Simulation summary

Calculations on an O atom (neighbours Ga at 1.82 Å (which has 4 O), In at 2.03 Å (4 O), Zn at 2.18 Å (3 O); 1.95 Å from the defect) at an O vacancy holding one H (charge 0; as H on metal; the missing O was bonded to 1 In, 1 Ga and 1 Zn; nearest metals Zn at 1.4 Å, Ga at 2.0 Å, In at 3.0 Å, In at 3.2 Å and Ga at 3.3 Å) in InGaZnO4 quenched into the amorphous state at 270 K ps⁻¹ with LAK on r²SCAN geometries (remark: a learned potential made the glass; it may ionize in a larger cell; this form is never the stable one in HSE06) yield an integrated s spin density within the atom's PAW sphere of 0.006 electrons and a l = 1 projected spin population in the atom's PAW augmentation sphere of 0.098 electrons.